Simulation summary

(11-20) ZrPtGe surface (P63mc, No. 186), 8.6 Å film / r2SCAN+SOC / density of states within about 0.2 eV of the Fermi level 0.446 states/eV per atom
TiTaAl, film, in (10-10) orientation,, about 8 Å thick, with In for the outermost Al / GGA-PBEsol / density of states within about 0.2 eV of the Fermi level 0.894 states/eV per atom
(1 0 0) NiNbO4 surface (C2/m, No. 12), 11.4 Å film / HSE03 / density of states within about 0.2 eV of the Fermi level 0.103 states/eV per atom / spin polarisation near the Fermi level 96.91 % / largest spin moment on one atom 1.466 μB
AgSb2Te4 (R-3m, No. 166), 2D sheet, 2 layers / r2SCAN+D3(BJ) / density of states within about 0.2 eV of the Fermi level 0.426 states/eV per atom
(1 0 0) FeCoHfSi2 surface (I-4m2, No. 119), 5.6 Å film / HSE06 / density of states within about 0.2 eV of the Fermi level 0.317 states/eV per atom
Ta2Co3Cu3 (Cm), (010) surface, 5.4 Å film / GGA-PBEsol / density of states within about 0.2 eV of the Fermi level 1.134 states/eV per atom
(1 0 0) alpha-uranium disilicide surface, 5.8 Å film / r²SCAN / density of states within about 0.2 eV of the Fermi level 1.789 states/eV per atom
(0 1 0) Mg4La2PtCu surface (Amm2, No. 38), 4.3 Å film / r²SCAN / density of states within about 0.2 eV of the Fermi level 0.573 states/eV per atom
(1 0 0) NpFe2Si2 surface (I4/mmm, No. 139), 7.8 Å film / r²SCAN (remark: doubtful: the cell isn't fully relaxed) / density of states within about 0.2 eV of the Fermi level 0.753 states/eV per atom / spin polarisation near the Fermi level 6.35 % / largest spin moment on one atom 3.679 μB
CuIn (P6/mmm), (10-10) surface, 15.3 Å film / r²SCAN (remark: doubtful) / density of states within about 0.2 eV of the Fermi level 0.355 states/eV per atom
Co5CuGa4 (P4/mmm) / r2SCAN+rVV10 / density of states within about 0.2 eV of the Fermi level 0.742 states/eV per atom / spin polarisation near the Fermi level -26.45 % / largest spin moment on one atom 1.115 μB
(0 0 1) TaNb2W8 surface (C2/m, No. 12), 20.6 Å film / r²SCAN / density of states within about 0.2 eV of the Fermi level 0.570 states/eV per atom
Ti2InN (R3m), (11-20) surface, 7.6 Å film / r²SCAN / density of states within about 0.2 eV of the Fermi level 0.705 states/eV per atom
Zn2ZrGe2 (Cmcm) / r2SCAN+D3(BJ)-ATM / density of states within about 0.2 eV of the Fermi level 0.276 states/eV per atom
Zr6C2O (Pnnm), (010) surface, 5.6 Å film / GGA-PBEsol / density of states within about 0.2 eV of the Fermi level 1.060 states/eV per atom
(0 0 1) CaMn4Ge6 surface (I-42m, No. 121), 8.7 Å film / HSEsol / density of states within about 0.2 eV of the Fermi level 0.383 states/eV per atom / spin polarisation near the Fermi level -33.59 % / largest spin moment on one atom 3.498 μB
LaHfGe3 (P63/mmc, No. 194) / r2SCAN+SOC / density of states within about 0.2 eV of the Fermi level 0.221 states/eV per atom
(0 1 0) TiAl2 surface (Pmmn, No. 59), 5.6 Å film / GGA-PBEsol / density of states within about 0.2 eV of the Fermi level 0.968 states/eV per atom
(1 1 0) Ti5Zn4Al surface (P4/mmm, No. 123), 4.0 Å film / HSE06 / density of states within about 0.2 eV of the Fermi level 0.372 states/eV per atom / spin polarisation near the Fermi level -29.30 % / largest spin moment on one atom 1.180 μB
CoPt3 (I4/mmm, No. 139) / GGA-PBEsol / density of states within about 0.2 eV of the Fermi level 1.269 states/eV per atom / mean Fermi velocity 3.217 10⁵ m/s / spin polarisation near the Fermi level -19.72 % / shear modulus (Hill average) 103.2 GPa / Young's modulus (Hill average) 274.2 GPa / elastic constant C11 360.0 GPa
Ir2B3 (P63/mmc) / r²SCAN / density of states within about 0.2 eV of the Fermi level 0.212 states/eV per atom
epsilon1-Cu3Ge (Pmmn) / GGA-PBEsol / density of states within about 0.2 eV of the Fermi level 0.277 states/eV per atom
FeCuO (P4/nmm), sheet, 2 layers / HSE06 (remark: not the ground state) / density of states within about 0.2 eV of the Fermi level 0.277 states/eV per atom / spin polarisation near the Fermi level -47.01 % / largest spin moment on one atom 3.761 μB
(1 1 0) Au2AgZn surface (P4/mmm, No. 123), 4.2 Å film / r2SCAN+D3(BJ) / density of states within about 0.2 eV of the Fermi level 0.242 states/eV per atom